Crystal, Symmetry, System, Theory, Result, experiment
tetragonal Mn2AlZn, "P4/mmm, no. 123", -, SevenNet-0 (machine-learned potential), bulk modulus B 96 GPa, -
Sc2Y2GaSb5, R-3m, -, PET-OMAD-S (machine-learned potential), elastic constant C44 32.00 GPa; Poisson's ratio (Hill) 0.341; aggregate compressional wave velocity V_P 3.929 km/s; shear sound speed (polycrystalline) 1.932 km/s; Debye temperature from elastic constants 217.8 K, -
Zn3CdSe4, Cm, -, PET-OMat-S (machine-learned potential), formation energy from the elements -0.67 eV per atom, -
tetragonal Co2B, "I4/mcm, no. 140", +1% strain applied along the [110] axis, SOGGA11, net magnetization 0.66 μB per atom, "unstrained Co2B (Al2Cu type, I4/mcm): saturation moment per atom 0.507 μB (bulk magnetic measurements)"